First-principles data

At the PBEsol, with the gap widened to HSE06's level, 2H-PbI2 in P-3m1 shows an electronic dielectric constant with a scissor shift to the HSE06 band gap of 5.6 and a static relative permittivity εr with the bandgap opened to match HSE06 of 18.5. According to r2SCAN, UBi6O12 in R-3 has a cell volume per atom of 16.4 A^3/atom. At the PBEsol level, RhOsAs2 in Pmn21 shows an E_form of -0.20 eV per atom. At the r2SCAN+rVV10, averaged at 300 K level, zinc-blende CuCl in F-43m shows a mean hole effective mass mh* of 1.67 m_e. In the lab, it shows a hole mass of 1.8 m_e (from exciton reduced and total masses, exciton spectroscopy). According to r2SCAN, ZnScAlO4 in R3m has an ε(0) of 12.6. At the r2SCAN level, AlOs4Re2B5 in P-6m2 shows a net magnetization of 0.00 Bohr magnetons per atom. According to HSE06, Cd3In2Te6 in R3 has a computed energy band gap of 1.45 eV. Experimentally, Cd3In2Te6 (phase not stated) has a band gap of 1.3 eV (single crystal). At the r2SCAN+rVV10 level, NbBa2O2F4 in I4/mmm (remark: the magnetic order is undecided) shows a max. atomic moment of 0.48 Bohr magnetons, a net magnetization of 0.08 T, a magnitude of the spin polarisation P at the Fermi energy of 72 % and a ferromagnetic stabilization energy relative to the lowest competing magnetic order of 0.0 meV per magnetic atom. At the PET-MAD, Reuss's bound at 300 K (on a structure that the potential relaxed and DFT didn't) level, PtLa in Pnma shows a KR (300 K, MLIP) of 84 GPa. According to r2SCAN, BiPbAu2Ca2 in P3m1 has a crystal density of 9.46 g/cm³, an energy relative to competing phases of 22 meV per atom, an E_coh of 3.40 eV per atom and a Fermi-level density of states of 0.28 per eV per atom. At the PBEsol level, TiAl3-type Ga3Nb shows an electron–phonon coupling constant times mean square phonon energy of 55 meV² and a logarithmic average phonon frequency ω_log of 18.7 meV. At the r2SCAN+rVV10 level, WNbO2F6 in Cm shows a crystal density of 4.78 g/cm³, an energy relative to competing phases of 100 meV per atom, an E_coh of 5.52 eV per atom and a Fermi-level density of states of 0.15 per eV per atom. At the r2SCAN+rVV10 level, SnGa2SiS6 in P1 shows a modulus of elasticity in shear of 16.8 GPa and an E-modulus of 41.8 GPa. According to rev-vdW-DF2, Cu2Ca in Imma has an E_form of -0.17 eV per atom. According to r2SCAN, sodium monosulfide in P-62m has a pressure derivative of the highest zone-centre vibrational frequency of 8.94 cm⁻¹ per GPa, a Grüneisen constant of the highest-wavenumber vibration at the Brillouin zone centre of 1.17, a pressure coefficient of the highest-frequency Raman mode of 8.94 cm⁻¹ per GPa, a minimum Grüneisen parameter of zone-center modes above 50 cm⁻¹ of 0.77, a bulk modulus under hydrostatic pressure of 33 GPa and a highest Γ-point phonon frequency without LO–TO splitting of 256 1/cm. At the r2SCAN level, BiNaSe2 in R-3m (temperature: 300, doping: 20) shows an n-type Fermi surface complexity factor Nv*K* at 10²⁰ cm⁻³ and 300 K of 1.3, an n-type power factor anisotropy at 300 K (best-axis peak over worst-axis value at the same doping) of 12.3, a Fermi surface complexity factor at 300 K for a hole concentration of 10²⁰ cm⁻³ of 12.7 and a p-type power factor anisotropy at 300 K (best-axis peak over worst-axis value at the same doping) of 2.1.